Relaxed structures from a DFT study of the aqueous cleavage of the Si-P bond of Si(OH)3-PH2 (a cluster model of phosphorus-doped silicon) by HF2⁻; 3 further explicit waters

They can include metastable forms and fragments. Learned potentials proposed many of the starting structures.

The reactants' complex (2 F, 12 H, 6 O, 1 P and 1 Si atoms, charge -1, singlet), relaxed in B3LYP-D4 in a continuum of water:
22
pbc="F F F"
O 0.87 -0.802 -0.855
Si -0.22 0.207 -1.572
O -1.686 -0.534 -1.504
O -0.232 1.668 -0.818
P 0.394 0.609 -3.694
F -2.453 -0.518 1.11
F -1.35 1.424 1.609
O 2.75 0.325 0.681
O -0.181 -2.139 1.431
O 0.88 0.175 2.671
H 1.636 -0.376 -0.376
H -2.077 -0.632 -0.605
H -0.611 1.698 0.093
H -0.877 1.092 -4.108
H 0.164 -0.726 -4.124
H -1.941 0.447 1.388
H 2.136 0.374 1.46
H 2.935 1.246 0.443
H -1.074 -1.74 1.414
H 0.215 -1.828 0.589
H 0.581 -0.718 2.385
H 0.139 0.749 2.384

The products' complex (2 F, 12 H, 6 O, 1 P and 1 Si atoms, charge -1, singlet), relaxed in B3LYP-D4 in a continuum of water:
22
pbc="F F F"
O -1.353 -2.211 -0.734
Si 0.215 -2.063 -1.105
O 1.13 -1.621 0.161
O 0.522 -1.148 -2.413
P 2.242 1.828 0.839
F -2.33 -0.593 0.925
F 0.689 -3.535 -1.574
O -0.183 -0.832 2.344
O -2.174 1.555 -0.516
O 0.174 1.439 -1.894
H -1.778 -1.571 -0.071
H 0.688 -1.346 1.015
H 1.509 1.826 2.054
H 3.128 2.868 1.225
H 3.11 0.768 1.204
H -1.056 -0.671 1.884
H 0.839 1.644 -1.206
H 0.131 0.044 2.615
H -2.949 1.558 -1.098
H 0.41 -0.162 -2.28
H -2.268 0.731 0.042
H -0.694 1.492 -1.415

An intermediate (2 F, 12 H, 6 O, 1 P and 1 Si atoms, charge -1, singlet), relaxed in B3LYP-D4 in a continuum of water:
22
pbc="F F F"
O 0.253 -1.784 -0.259
Si -0.926 -1.057 0.713
O -1.265 0.068 -0.596
O -0.46 0.218 1.734
P -3.103 -1.75 0.832
F -0.546 -2.193 2.008
F 0.808 3.326 -1.178
O 2.482 -0.18 -0.817
O 1.714 1.804 1.034
O 0.523 1.179 -2.177
H 0.626 -2.576 0.155
H -0.189 0.74 -1.614
H -0.246 -0.081 2.63
H -3.36 -1.88 -0.556
H -2.9 -3.134 1.064
H -1.873 0.779 -0.347
H 2.373 0.508 -0.12
H 1.764 -0.822 -0.612
H 1.403 2.449 0.37
H 0.908 1.292 1.28
H 1.342 0.699 -1.895
H 0.67 2.393 -1.651

An intermediate (2 F, 12 H, 6 O, 1 P and 1 Si atoms, charge -1, singlet), relaxed in B3LYP-D4 in a continuum of water:
22
pbc="F F F"
O -1.786 -1.686 1.299
Si -1.22 -1.427 -0.185
O 0.397 -1.517 -0.268
O -1.658 0.009 -0.843
P -0.681 0.494 3.254
F 1.821 2.415 -0.243
F -1.86 -2.594 -1.097
O 1.55 -0.883 -2.539
O 0.238 1.492 -2.319
O 1.752 0.487 1.183
H -1.534 -1.006 2.026
H -0.498 1.076 -1.822
H -2.588 0.281 -0.845
H -0.589 0.119 4.624
H -1.57 1.584 3.475
H 1.121 0.011 -2.603
H 0.849 -1.357 -1.155
H 1.229 -1.379 -3.308
H 0.785 1.916 -1.626
H 1.786 1.586 0.382
H 1.352 -0.258 0.677
H 1.103 0.639 1.932
